Compound	Case	Theory	Remark	Lower limit of lg(r_TiN(100)/r_SiO2) at 150 °C	log10(r_TiN(100)/r_SiO2) upper bound (150 °C)
adsorbate-free TiN(100) paired with non-crystalline SiO2 bearing 4.1 OH per square nanometre	initial uptake of (2,4-dimethylpentadienyl)(ethylcyclopentadienyl)ruthenium after the inhibitor butanal (100 Pa; a full layer wherever it stays), precursor partial pressure 10 Pa	transition-state theory on rev-vdW-DF2//r2SCAN+rVV10 (no better than guessing on published processes)	this method missed its lab check on sticking probabilities; first steps on ideal surfaces, not a film's selectivity; one patch of a glass that a learned potential made; the limits are for a further step that takes 1 s or no time; the slab has a lower form; this approach missed its lab check on selectivity; uptake on SiO2 is rough; uptake on TiN(100) may be too low	-76.9	-67.5